DFT results

AlGeTe3 (P-31m), 2D sheet, layer count 1 by rVV10 → IP 5.39 eV
GaAlSe3, 2D sheet by HISS → IP 7.08 eV
In3Al2AsSb4 (C2), (100) surface, 19.8 Å film by mBEEF → IP 5.04 eV
MgCd3S2Se2(11-20) (R3m), 10.5 Å thick film by DFT-PBEsol → IP 5.83 eV